{"compound": "cubic SnCoFe₂", "space_group": "No. 216", "method": "r2SCAN meta-GGA", "wavelength (dip in reflectance) [nm]": 700, "reflectance (dip in reflectance) [%]": 57}